Computed values

crystal & symmetry & case & method & remark & result \\
\hline
wurtzite AlN & P6$_{3}$mc, no. 186 & P substituting for Al (PAl), spin-1/2 center with charge -3 and roughly C1 symmetry & PBEsol on HSE06 geometries & this charge is never the stable one & net spin on all the Al atoms 0.16 electrons; net spin on all the N atoms 0.37 electrons; net spin on all the P atoms 0.47 electrons \\
α-Al$_{2}$O$_{3}$ & - & Cu substituting for Al (CuAl), spin-1/2 center with charge -1 and roughly C1 symmetry & DD-PBE0 on HSE06 geometries & - & net spin on all the Al atoms 0.00 electrons; net spin on all the Cu atoms 0.82 electrons; net spin on all the O atoms 0.18 electrons \\